{"formula": "low-density amorphous InGaZnO4 (5.53 g/cm³)", "case": "12 non-hydroxyl O atoms (those within 4 Å of the defect) at interstitial H (charge +1; as a hydroxyl; nearest metals In at 2.6 Å, Zn at 2.7 Å, In at 2.8 Å, Ga at 3.0 Å and In at 3.1 Å)", "xc": "DFT (r2SCAN)", "remark": "not checked against measurements; a learned potential made the glass; without the cell's charged background, about 0.2 eV higher per unit of positive charge", "mean initial-state ΔE_B(O 1s) relative to the same atoms with no defect [eV]": 0.10}